Computed values

crystal, symmetry, system, theory, remark, result
"MgO:Cd (rock salt, 2 Cd_Mg in 16 f.u.)", -, "one quasi-random cell, stress-free, space group Fmmm, pseudocubic axes a ≤ b ≤ c", PBEsol on r2SCAN+rVV10 geometries, this method missed its lab check, a-axis high-frequency permittivity ε∞ 3.49; bb component of the electronic dielectric tensor 3.49; high-frequency dielectric constant along c 3.49
formation of CH3CHI* and H* from CH3CH2I* on the Rh(111) slab with EtCp preadsorbed at a surface density of 1.9 nm⁻², -, supercell area of 1.57 nm², RPBE//rev-vdW-DF2, not checked against measurements, reaction energy at infinite separation of the adsorbed species 0.84 eV
"H* on Cl-precovered, Al/Ir-terminated IrAl(110) (8.8 Cl/nm²)", -, supercell area of 1.02 nm², rev-vdW-DF2, this method missed its lab check on clean surfaces; the surface itself rearranges, formation energy w.r.t. H2 gas -0.15 eV; ΔE_ads relative to the clean surface (positive = weaker adsorption) 0.48 eV
GaSb (gallium(III) antimonide), #216, "relaxed [100] tensile loading at a fixed hydrostatic pressure of −2 GPa, stress and strain measured from equilibrium at that pressure", GGA-PBEsol, -, σ_true at 15% tensile strain 7.90 GPa; σ_true at 17.5% tensile strain 8.77 GPa; σ_true at 20% tensile strain 9.46 GPa; σ_true at 22.5% tensile strain 10.0 GPa; σ_true at 25% tensile strain 10.4 GPa; σ_true at 27.5% tensile strain 10.6 GPa
single gold adatom at a close-packed step of W(110), -, -, transition-state theory on RPBE with r2SCAN+rVV10's prefactor, the same calculation in r2SCAN+rVV10 missed its lab check on barriers; the search for paths was incomplete; a saddle lies slightly off the traced path, on-terrace surface-diffusion hopping rate per path at 25 °C 6.8e+08 s⁻¹; on-terrace surface-diffusion hopping rate per path at 100 °C 2.9e+09 s⁻¹; on-terrace surface-diffusion hopping rate per path at 250 °C 1.6e+10 s⁻¹; on-terrace surface-diffusion hopping rate per path at 400 °C 4e+10 s⁻¹
Si–N bond cleavage in Si(NH2)(OH)2-NH2 (a silicon nitride cluster model) by HF2⁻ with NH4⁺ in aqueous solution, -, "3 additional explicit water molecules, 1 M preassociated etchant, associative pathway", B3LYP-D4/C-PCM, this method missed its lab check; ωB97M-V's Si-N barriers are far below those from measured etch rates, "Gibbs free energy rise ΔG (25 °C, between the two barrier-defining points of ωB97M-V) 17.8 kJ mol⁻¹"
(101) surface of α-cristobalite SiO2 with 4.9 Q³ silanols/nm², -, "band of the bend of OH bonded to Si (mixed with the Si-O stretch of OH bonded to Si; the lower in wavenumber of 2 such; one mode per cell) at the reacting site after the step O-H* + SiMe3(OEt) → O-SiMe2(OEt)* + CH4, 1.6 nm² surface cell", GGA-PBEsol, such values missed their lab check in r2SCAN+rVV10; the product may have lower forms, wave number (harmonic) 876 1/cm
bilayer of GaSe-type Ga2SeTe (Se-Ga-Ga-Te from the bottom) on SnSe2 in AbC CbbC stacking, -, "stacking order: bottom → top, anions: uppercase, in-plane lattices: strained to match", r2SCAN+rVV10, not checked against measurements, energy relative to AbC AccA stacking 78.76 meV per unit cell; vertical distance between the nearest atomic planes of adjacent layers 3.916 Å; dipole potential step (upper vacuum relative to lower vacuum) 396.5 mV